DFT results

compound, system, functional, electron affinity [eV], observed
rutile (titania), "(100) surface, 11.6 Å slab", optB86b-vdW, 5.77, "TiO2 (rutile, P42/mnm): electron affinity 3.9 eV (approximate)"